Relaxed structures from a DFT study of the gas-phase protolysis W(CH3)4(OH)2 + H2O → W(CH3)3(OH)3 + CH4

They can include metastable forms and fragments. Learned potentials proposed many of the starting structures.

A free molecule (4 C, 14 H, 2 O and 1 W atoms, singlet), relaxed in ωB97X-D3(BJ):
21
pbc="F F F"
W 0.511 0.27 -0.128
C -0.805 -1.452 0.077
H -1.064 -1.905 -0.893
H -1.729 -1.285 0.644
H -0.2 -2.196 0.627
C -0.263 0.46 1.904
H 0.001 1.492 2.207
H 0.257 -0.24 2.58
H -1.343 0.337 2.045
C -1.447 1.144 -0.447
H -1.408 2.235 -0.286
H -1.65 0.962 -1.521
H -2.287 0.734 0.124
C 1.35 -1.216 -1.399
H 0.748 -1.3 -2.318
H 1.491 -2.214 -0.967
H 2.331 -0.784 -1.666
O 0.91 1.658 -1.355
H 0.301 2.155 -1.908
O 2.09 0.417 0.889
H 2.204 0.729 1.791

A free molecule (3 C, 12 H, 3 O and 1 W atoms, singlet), relaxed in ωB97X-D3(BJ):
19
pbc="F F F"
W 0.545 0.333 0.478
C -0.277 -1.675 0.316
H 0.627 -2.316 0.357
H -0.814 -1.913 -0.609
H -0.921 -1.938 1.171
C 0.405 0.07 -1.678
H 1.136 -0.66 -2.061
H -0.583 -0.183 -2.079
H 0.682 1.071 -2.067
C -1.562 0.729 0.103
H -1.724 1.678 -0.433
H -2.127 -0.059 -0.406
H -1.977 0.837 1.126
O 0.799 -0.347 2.224
H 0.735 -1.262 2.515
O 2.361 0.358 -0.048
H 2.715 0.453 -0.937
O 0.392 2.159 0.943
H -0.413 2.666 1.085

The reactants' complex (4 C, 16 H, 3 O and 1 W atoms, singlet), relaxed in ωB97X-D3(BJ):
24
pbc="F F F"
W 0.171 0.341 -0.591
C -1.697 -0.774 -0.748
H -2.074 -0.543 -1.762
H -2.478 -0.5 -0.029
H -1.547 -1.865 -0.706
C -0.344 -0.032 1.488
H 0.213 0.657 2.145
H 0.022 -1.064 1.661
H -1.404 -0.003 1.761
C -1.346 1.865 -0.181
H -0.783 2.716 0.249
H -1.816 2.207 -1.12
H -2.144 1.603 0.523
C 0.564 -1.199 -2.014
H -0.168 -1.313 -2.823
H 0.685 -2.165 -1.498
H 1.541 -0.908 -2.438
O 0.589 1.69 -1.846
H 0.26 2.593 -1.872
O 1.87 0.18 0.168
H 2.201 -0.169 1.017
O 2.672 -0.79 2.668
H 1.85 -0.91 3.162
H 3.164 -1.613 2.783

The reactants' complex (4 C, 16 H, 3 O and 1 W atoms, singlet), relaxed in ωB97X-D3(BJ):
24
pbc="F F F"
W 0.135 0.274 -0.633
C -1.61 -1.036 -0.625
H -2.015 -0.968 -1.652
H -2.412 -0.759 0.071
H -1.348 -2.093 -0.457
C -0.335 0.107 1.485
H 0.15 0.926 2.043
H 0.137 -0.852 1.779
H -1.391 0.061 1.768
C -1.53 1.673 -0.386
H -1.056 2.623 -0.065
H -2.033 1.853 -1.352
H -2.297 1.418 0.355
C 0.675 -1.375 -1.875
H -0.046 -1.651 -2.654
H 0.893 -2.259 -1.255
H 1.616 -1.038 -2.343
O 0.413 1.501 -2.042
H -0.007 2.356 -2.168
O 1.844 0.371 0.116
H 2.209 0.181 1
O 2.74 -0.142 2.718
H 3.333 -0.869 2.943
H 1.934 -0.298 3.228

A free molecule (3 C, 12 H, 3 O and 1 W atoms, singlet), relaxed in ωB97X-D3(BJ):
19
pbc="F F F"
W 0.108 0.031 0.571
C 2.087 0.329 -0.15
H 2.606 0.827 0.687
H 2.184 0.933 -1.06
H 2.547 -0.658 -0.313
C -0.012 -0.418 -1.571
H 0.848 -0.993 -1.945
H -0.937 -0.926 -1.885
H 0.007 0.566 -2.074
C -1.966 0.407 0.09
H -2.108 1.268 -0.579
H -2.5 -0.459 -0.321
H -2.413 0.646 1.075
O 0.58 -0.456 2.351
H 0.628 -1.393 2.574
O -0.356 -1.85 0.634
H -0.699 -2.23 -0.18
O 0.042 1.867 0.95
H -0.645 2.508 1.146
